Simulation summary

At the r²SCAN level, Fe2InGa3Se8 (C2, No. 5) (remark: doubtful: it includes the strain energy of another functional's geometry) shows an energy of mixing ΔE_mix (reference states: FeIn2Se4 and FeGa2Se4, both in space group I-42m) of 4.062 meV atom⁻¹.